First-principles data

Calculations on Rb2Mn3O4 [C2/c] (temperature: 300, mass of: Rb, mass: 300.0) with Boltzmann equation in the hybrid HSE06, with Rb's mass set to 300 (remark: without scattering by spins) yield a κ_L along b at 300 K (BTE, HSE06, one element's mass modified) of 1.13 W/(m K) and a c-axis κ_L at 300 K (HSE06, phonon BTE, one element's mass modified) of 1.60 W/(m K).
Calculations on calcite-type VBO3 [R-3c] (temperature: 300, grain: 50, mass of: O, mass: 64.0) with Boltzmann equation in the hybrid HSE06, with O's mass set to 64 (remark: without scattering by spins) yield a κ_L along b at 300 K (BTE, HSE06, one element's mass modified) of 19.64 W/(m K), a c-axis κ_L at 300 K (HSE06, phonon BTE, one element's mass modified) of 19.35 W/(m K) and a direction-averaged κ_L (50 nm grains, 300 K, HSE06 phonon BTE, one element's mass modified) of 10.91 W/(m K).
Calculations on CuNi2TeO6 [P1] (temperature: 300, mass of: Cu, mass: 107.9) with Boltzmann equation in the hybrid HSE06, with Cu's mass set to 107.9 (remark: without scattering by spins) yield a κ_L along b at 300 K (BTE, HSE06, one element's mass modified) of 6.40 W/(m K) and a c-axis κ_L at 300 K (HSE06, phonon BTE, one element's mass modified) of 7.20 W/(m K).
Calculations on CuCd2(PO4)2 [P-1] (temperature: 300, mass of: Cd, mass: 24.3) with Boltzmann equation in the hybrid HSE06, with Cd's mass set to 24.3 (remark: without scattering by spins) yield a κ_L along b at 300 K (BTE, HSE06, one element's mass modified) of 6.33 W/(m K) and a c-axis κ_L at 300 K (HSE06, phonon BTE, one element's mass modified) of 5.01 W/(m K).
With Boltzmann equation in the hybrid HSE06, with Te's mass set to 79, we obtain for CuGeAsTe [R3m] (temperature: 300, mass of: Te, mass: 79.0) (remark: without scattering by electrons; metallic, and in good metals electrons carry most of the heat; the lattice part leaves out scattering by electrons, so may be too high) a κ_L along b at 300 K (BTE, HSE06, one element's mass modified) of 12.06 W/(m K) and a c-axis κ_L at 300 K (HSE06, phonon BTE, one element's mass modified) of 10.71 W/(m K).
With Boltzmann equation in the hybrid HSE06, with Al's mass set to 52, we obtain for Mg2Al3CrS8 [R-3m] (temperature: 300, mass of: Al, mass: 52.0) (remark: without scattering by spins) a κ_L along b at 300 K (BTE, HSE06, one element's mass modified) of 10.26 W/(m K) and a c-axis κ_L at 300 K (HSE06, phonon BTE, one element's mass modified) of 11.53 W/(m K).
Calculations on Hf4CuN2 [Cmcm] (temperature: 300, grain: 20, mass of: N, mass: 56.0) with Boltzmann equation in the hybrid HSE06, with N's mass set to 56 (remark: without scattering by electrons; metallic, and in good metals electrons carry most of the heat; the lattice part leaves out scattering by electrons, so may be too high) yield a κ_L along b at 300 K (BTE, HSE06, one element's mass modified) of 9.77 W/(m K), a c-axis κ_L at 300 K (HSE06, phonon BTE, one element's mass modified) of 10.69 W/(m K) and a direction-averaged κ_L (20 nm grains, 300 K, HSE06 phonon BTE, one element's mass modified) of 3.51 W/(m K).
Calculations on Mn2CrSbO6 [R3] (temperature: 300, mass of: O, mass: 64.0) with Boltzmann equation in the hybrid HSE06, with O's mass set to 64 (remark: without scattering by spins) yield a κ_L along b at 300 K (BTE, HSE06, one element's mass modified) of 7.18 W/(m K) and a c-axis κ_L at 300 K (HSE06, phonon BTE, one element's mass modified) of 4.16 W/(m K).